Computed values

With r²SCAN, we obtain for Br substituting for O (BrO) in baddeleyite-type hafnium oxide (defect charge -1, O site with CN = 3, host d(O–Hf) = 2.04–2.14 Å) a Bader charge on a single Hf atom at 2.5 Å from the defect centre, the lower of 2 distinct values there of 2.15 e, a Bader charge on a single Hf atom at 2.5 Å from the defect centre, the higher of 2 distinct values there of 2.55 e, a Bader effective charge of an individual O atom at a distance of 2.6 Å from the defect center of -1.29 e, a Bader effective charge of an individual Hf atom at a distance of 2.7 Å from the defect center of 2.58 e, a Bader charge on a single O atom at 2.7 Å from the defect centre, the lower of 2 distinct values there of -1.37 e and a Bader charge on a single O atom at 2.7 Å from the defect centre, the higher of 2 distinct values there of -1.30 e.